Simulation summary

DD-PBE0 on HSE06 geometries run on 4H-SiC, substitutional vanadium impurity at the Si site next to a substitutional Mg impurity at the Si site, 4H polytype, charge -2, spin 1/2, on the quasi-cubic site of Si and the quasi-cubic site of Si, about C1 symmetry, nucleus: Si with 4 C at 1.85 to 1.89 Å, 3.1 Å from the atom with the most spin (remark: the isotropic part lacks core polarization) finished: isotropic ²⁹Si hyperfine coupling a = -27.5 MHz, axial ²⁹Si hyperfine coupling b (A∥ = a + 2b) = -1.55 MHz